Calculated properties

isolated slab with 3 metal-atom layers built from bulk ferroelectric Pca21 HfO₂ in the (111) orientation, polar axis c, with 4 H2O taken up on each face per 45 Å² cell by PBEsol on r2SCAN+rVV10 geometries (remark: not checked against measurements) => energy of the uncleaved crystal above the bulk monoclinic phase (space group P21/c) 60.0 meV per cation
isolated slab with 7 metal-atom layers built from bulk ferroelectric Pca21 ZrO₂ in the (101) orientation, polar axis c, bare by PBEsol on r2SCAN+rVV10 geometries (remark: not checked against measurements) => energy of the uncleaved crystal above the bulk monoclinic phase (space group P21/c) 52.3 meV per cation